Task: estimate the r2SCAN+D3(BJ) result for Cl substituting for Se in 2H-NbSe2 in P63/mmc (1 in 16).
Answer: unit-cell parameter a 3.448 Å, unit cell dimension c 12.94 Å, average distance from the dopant site to its 3 nearest neighbors 2.609 Å and relative change in volume per atom -0.408 %

Task: estimate the MEAM (force field) result for TiPt5 in Cmmm.
Answer: bulk modulus 264 GPa

Task: estimate the EAM (force field) result for Cu4Al in C2/m.
Answer: atomic volume 12.8 Å³/atom

Task: estimate the PET-MAD-S 1.6 (machine-learned potential) result for YCuAl in P-62m.
Answer: heat of formation -0.50 eV per atom

Q: What does hybrid DFT (HSE06) give for a neutral Ca vacancy in Ca2Ir3Si in R-3m (24-atom cell, from the pure elements) (remark: doubtful: it includes the strain energy of another functional's geometry)?
A: The ΔE_f is 3.09 eV.

Task: estimate the SCAN result for a neutral S-on-Te antisite (site 1 of 3) in Cd6STe5 in C222 (24-atom cell, from the pure elements) (remark: doubtful: it includes the strain energy of another functional's geometry).
Answer: ΔE_f -0.27 eV

Q: What does DFT (PBEsol) give for Fe4Pt3Ni5 in P4/mmm?
A: The density of states within about 0.4 eV of the Fermi energy is 1.121 states/eV per atom, the spin polarisation in the vicinity of the Fermi level is -28.19 % and the maximum spin magnetic moment on a single atom is 2.728 Bohr magnetons.

Task: estimate the DFT (r2SCAN) result for Au3Sn2 in Fdd2.
Answer: heat of formation -0.05 eV per atom

Task: estimate the r2SCAN+SOC result for the (110) surface plane of RuIr4Co3 in P4/mmm (3.7-Å-thick slab).
Answer: magnetization M 1.19 μB/atom

Task: estimate the vdW-DF3-opt1 result for Ga7AlP2As6 in R3m.
Answer: calculated largest eigenvalue gap in the neighborhood of the Fermi level 0.614 eV and calculated electronic gap between occupied and empty levels 0.614 eV

Q: What does PET-OMAD-S (machine-learned potential) give for Ti2Al3 in I4/mmm?
A: The frequency of the lowest Γ-point optical mode (negative values denote imaginary frequencies) is 99.80 cm-1.

Q: What does r2SCAN+D3(BJ)-ATM give for a neutral Sr vacancy (site 2 of 3) in Sr4Bi2O in P21/m (28-atom cell, from the pure elements) (remark: doubtful: it includes the strain energy of another functional's geometry)?
A: The ΔE_f is 3.77 eV.